formula, space group, theory, mean Ba-site bond distance (CN = 4) [Å]
monoclinic Ba8Te3SeH8, C2/m, DFT-PBEsol, 2.620